At the r²SCAN level, Ti5Ga3 (P63/mcm) shows a theoretical Eg of 0.00 eV.